TiNbMoSi6 [P2]; MACE-MPA-0 (machine-learned potential) (remark: without LO-TO splitting); highest optical phonon frequency at Γ 409 1/cm
FeCoF2Cl2 [Cmmm]; PBEsol (remark: without LO-TO splitting); highest optical phonon frequency at Γ 405 1/cm
TaRuCoAl [P4mm]; PET-OMAD-S (machine-learned potential) (remark: without LO-TO splitting); highest optical phonon frequency at Γ 379 1/cm
B4N3Sb [P-6m2]; PBE+D3(BJ) (remark: without LO-TO splitting); highest optical phonon frequency at Γ 1501 1/cm
Mo4AlCP2 [P-3m1]; SevenNet-0 (machine-learned potential) (remark: without LO-TO splitting); highest optical phonon frequency at Γ 586 1/cm
PdTe2 [P-3m1]; BLYP (remark: without LO-TO splitting); highest optical phonon frequency at Γ 160 1/cm
Ga2BP3 [Imm2], +1.5% biaxial strain in the (001) plane; PBEsol (remark: without LO-TO splitting); highest optical phonon frequency at Γ 682 1/cm
Mg10GaAs [Amm2]; SevenNet-l3i5 (machine-learned potential) (remark: doubtful: it relaxed to a cell whose proportions differ from the given one's by over 8%; without LO-TO splitting); highest optical phonon frequency at Γ 236 1/cm
cubic Laves phase ZrW2; EAM (force field) (remark: without LO-TO splitting); highest optical phonon frequency at Γ 260 1/cm
BaSrZr2O6 [Amm2]; SevenNet-l3i5 (machine-learned potential) (remark: without LO-TO splitting); highest optical phonon frequency at Γ 723 1/cm
HfSnO4 [Cmmm], +2.4% uniaxial strain along [100], other dimensions held; PBEsol (remark: without LO-TO splitting); highest optical phonon frequency at Γ 738 1/cm
Sn3HfO8 [R-3]; MACE-MPA-0 (machine-learned potential) (remark: without LO-TO splitting); highest optical phonon frequency at Γ 653 1/cm
ScRh6C2Te2 [Pm]; PET-OMAD-S (machine-learned potential) (remark: without LO-TO splitting); highest optical phonon frequency at Γ 742 1/cm
AgNO3 [R-3c], on the lattice of NaNO3; PBEsol (remark: without LO-TO splitting); highest optical phonon frequency at Γ 1314 1/cm
Ge2ZrSnO6 [R3m], at 6 GPa; PBEsol (remark: without LO-TO splitting); highest optical phonon frequency at Γ 827 1/cm
Ge3Si [P3m1], +6.75% shear strain between [0001] and [11-20]; Tersoff (force field) (remark: without LO-TO splitting); highest optical phonon frequency at Γ 438 1/cm
BaCaZr2O6 [Cmcm]; rigid-ion Morse (force field) (remark: without LO-TO splitting); highest optical phonon frequency at Γ 919 1/cm
LaAl2 [Fd-3m], on the lattice of ScAl2; PBEsol (remark: without LO-TO splitting); highest optical phonon frequency at Γ 464 1/cm
KBiF4 [R-3m]; r²SCAN (remark: without LO-TO splitting); highest optical phonon frequency at Γ 429 1/cm
PbAlS2F [P4/mmm], +2.25% shear strain between [001] and [100]; PET-MAD-S 1.6 (machine-learned potential) (remark: without LO-TO splitting); highest optical phonon frequency at Γ 436 1/cm
Rb5Cl4I [P4/mmm], on the lattice of Cs5Cl4I; PBE (remark: without LO-TO splitting); highest optical phonon frequency at Γ 133 1/cm
tetragonal NbRu, at 12 GPa; PBE (remark: without LO-TO splitting); highest optical phonon frequency at Γ 168 1/cm
GaAlP2 [R3m], +3.6% biaxial strain in the (0001) plane, other dimensions held; PBEsol (remark: without LO-TO splitting); highest optical phonon frequency at Γ 404 1/cm
LuTiNbAl [Pmm2]; PET-MAD-S 1.6 (machine-learned potential) (remark: without LO-TO splitting); highest optical phonon frequency at Γ 287 1/cm